Simulation summary

La2Mg4RuAg in Amm2 by r²SCAN -> shear elastic modulus 22.7 GPa, modulus of elasticity 58.6 GPa, Poisson's ratio (μ) 0.29, calculated density 4.97 g/cc, bulk modulus of elasticity 47.0 GPa, universal elastic anisotropy (A_U) 0.94
RbF4 in P1 by r²SCAN -> valence-band separation E_v1 − E_v2 0.00 eV
tetragonal intermetallic La2NiZn3Ga4 in P-4m2 by r²SCAN -> elastic modulus c11 150 GPa, elastic modulus c12 40.3 GPa, elastic modulus c13 65.1 GPa, elastic modulus c33 130 GPa, elastic modulus c44 45.9 GPa, elastic modulus c66 41.9 GPa
orthorhombic intermetallic Sr3In2Sn3 in Cmcm by r²SCAN -> mean Sr Bader volume 22.3 Å^3, mean In Bader volume 31.6 Å^3, mean Sn Bader volume 41.4 Å^3